Simulation summary

| crystal | functional | remark | reaction enthalpy ΔHr (298 K) [kJ/mol] |
|---|---|---|---|
| gas-phase silylation reaction NbBr₅ + SiH₂Cl₂ → Nb(SiHCl₂)Br₄ + HBr | r²SCAN-D4//ωB97X-D3(BJ) | not checked against measurements; an atom bridges the metal and another atom in the product | 98.0 |